Calculated properties

Formula; Symmetry; System; Theory; Remark; Result
TiGeO₄; I4̄m2; -; RPA@r²SCAN; -; ΔH_f -2.46 eV per atom
Cu₄Ag₃Ru; P2/m; -; PBEsol; -; V/N 13.7 A^3/atom
HfZrSnO6; P3m1; -; r²SCAN+rVV10; doubtful: it includes the strain energy of another functional's geometry; ΔH_f -3.16 eV per atom
Pd₃Pt₂Si₄; P3m1; at 10 GPa; HSE06; -; V/N 14.9 A^3/atom